First-principles data

At the HSEsol level, LiSrGaN₂ (lithium strontium gallium nitride) (P2₁/c) shows a formation energy from the elements of -0.71 eV/atom.

According to r2SCAN, Li₁₀N₃Br (P6̄m2) has a formation energy from the elements of -0.64 eV/atom.

According to r2SCAN, LiPrMg4Bi4 (P3m1) has a formation energy from the elements of -0.54 eV/atom.

At the r²SCAN+D3 level, C₄H₁₀O₃Se₃ (P1) shows a formation energy from the elements of -0.29 eV/atom.